Within ωB97X-D3(BJ), the bimolecular gas-phase abstraction step O + Al(C2H5)3 → Al(CH3CH)(C2H5)2 + OH is found to have a C-H distance (reacting bond in the first reactant) of 1.11 Å, a C-H Mayer bond order (reacting bond in the first reactant) of 0.90, a Hirshfeld charge on the Al in the first reactant of 0.57 e and a Hirshfeld charge on the C at the reaction site in the first reactant of -0.26 e. Within ωB97X-D3(BJ), the gas-phase abstraction Hf(N(CH3)2)3Cp + CH3 → Hf(CH3NCH2)(N(CH3)2)2Cp + CH4 is found to have a C-H distance (reacting bond in the first reactant) of 1.11 Å, a C-H Mayer bond order (reacting bond in the first reactant) of 0.95, a Hirshfeld charge on the Hf in the first reactant of 0.63 e and a Hirshfeld charge on the C at the reaction site in the first reactant of -0.07 e.